Simulation summary

crystal  space group  system  functional  density of electronic states g(E) within roughly 0.4 eV on either side of the Fermi level [states/eV per atom]
Pb5Ge4Si3  #156  same cell size and shape as Sn5Ge4Si3  vdW-DF-cx  0.254
TiZr3Se2Te6  #10  +2% (001) biaxial strain, out-of-plane dimension fixed  optB88-vdW  0.367